First-principles data

PBEsol on r²SCAN geometries gives one impact of a neutral 25 eV Ar atom on initially clean buckled-dimer Si(100)-p(2×2) with 16.9 F atoms added per nm² (along the surface normal, aiming point 0.1 Å from the uppermost Si atom, trajectory missing F 0.7 Å above the top by 1.43 Å and F 0.7 Å above the top by 1.53 Å, 0 K slab, at the instant of maximum force on the projectile) (remark: not checked against measurements; one trajectory, not a mean) a potential energy with respect to the substrate at rest and the projectile at infinite separation of 13.49 eV.